Calculated properties

Task: estimate the r2SCAN result for HfNb3Mo2 (P4/mmm).
Answer: volume per atom 17.7 A^3/atom

Task: estimate the r2SCAN result for Fe$_{4}$Rh$_{15}$Ir (#123).
Answer: volume per atom 13.6 A^3/atom